Computed values

Ge2CO6 in C2, monoclinic, +1.6% (001) biaxial strain | MS2 | calculated smallest valence-to-conduction band gap at the same k-point 4.171 eV
YSc2InN4 in I4/mmm, tetragonal, -2.4% strain along [110], no Poisson relaxation | SevenNet-0 (machine-learned potential) | E_strained − E_unstrained 7.603 meV/atom | uniaxial tensile stress (negative in compression) -8.015 GPa
tetragonal perovskite PbTiO3, ε_biax = +2% in the (001) plane, all other strains zero | GW (G0W0@PBE) | calculated energy band gap 3.48 eV
TiO2 in P3221, trigonal, ε_biax = +2.4% in the (11-20) plane, all other strains zero | PET-OMAD-S (machine-learned potential) | E_strained − E_unstrained 11.60 meV/atom | half-trace of the in-plane stress tensor (compression negative) 3.876 GPa
SnTi3O8 in P3m1, trigonal | SevenNet-l3i5 (machine-learned potential) | heat of formation -2.60 eV atom⁻¹
Ge3Si13 in Cm | r2SCAN meta-GGA | orientationally averaged effective hole mass (harmonic average) 0.195 m₀
Sn5C7Si4 in P3m1 | rSCAN | heat of formation 0.93 eV atom⁻¹
Sb8Te3Se9 in Pm, +1% uniaxial strain along [010], other dimensions held | HSE06 hybrid DFT | calculated smallest valence-to-conduction band gap at the same k-point 0.912 eV
ordered MoS0.5Se1.5 in P-3m1, trigonal, -1.5% (0001) biaxial strain | GFN1-xTB (tight binding) (remark: doubtful: it relaxed to a cell whose proportions differ from the given one's by over 8%) | CBM effective mass 1.29 m₀
ordered K0.5Na0.5F in R-3m, rhombohedral | DFT (PBE) | ε(0) 6.5
Rb2WHgF6 in Fm-3m, cubic | vdW-DF-cx (remark: doubtful: it includes the strain energy of another functional's geometry) | heat of formation -2.31 eV atom⁻¹
Au2In3Sb in R3m, rhombohedral, +1% (0001) biaxial strain | DFT (PBEsol) | electronic density of states near the Fermi level (within about 0.2 eV) 0.369 states/eV per atom | half-trace of the in-plane stress tensor (compression negative) 0.836 GPa